Simulation summary

| Crystal | Space group | Method | EFG asymmetry parameter η at the Ag site |
|---|---|---|---|
| RbAgHgCl5 | C2/c | r²SCAN+rVV10 | 0.49 |